DFT results

MgV3N4 [P63/mmc]; r2SCAN; density ρ: 5.54 g/cc; energy above the lowest-energy combination of other phases: 53 meV per atom; E_coh: 5.59 eV/atom; total density of states (TDOS) at E_F: 0.45 per eV per atom
Pb2SbBr [No. 166]; HSEsol; density ρ: 7.90 g/cc; energy above the lowest-energy combination of other phases: -7 meV per atom
SrHf2H6 [No. 129]; r2SCAN; density ρ: 8.04 g/cc; energy above the lowest-energy combination of other phases: 61 meV per atom; E_coh: 3.69 eV/atom; total density of states (TDOS) at E_F: 0.33 per eV per atom
AlTa3N6 [No. 206]; r2SCAN+rVV10; density ρ: 9.83 g/cc; energy above the lowest-energy combination of other phases: 73 meV per atom; E_coh: 7.07 eV/atom
FeBeSi [No. 43]; r2SCAN; density ρ: 5.38 g/cc; energy above the lowest-energy combination of other phases: -11 meV per atom; E_coh: 4.65 eV/atom; vs experiment: FeBeSi (Γ): density 5.13 g/cm³
HfInPo [No. 164]; r2SCAN+rVV10; density ρ: 9.39 g/cc; energy above the lowest-energy combination of other phases: 219 meV per atom; E_coh: 4.16 eV/atom; total density of states (TDOS) at E_F: 0.55 per eV per atom
In2GeTe4 [No. 194]; r2SCAN+rVV10; density ρ: 6.39 g/cc; energy above the lowest-energy combination of other phases: 119 meV per atom; E_coh: 2.97 eV/atom; total density of states (TDOS) at E_F: 0.31 per eV per atom
Fe2Ga2Te5 [R-3m]; r2SCAN; density ρ: 5.78 g/cc; E_coh: 3.11 eV/atom; total density of states (TDOS) at E_F: 0.133 per eV per atom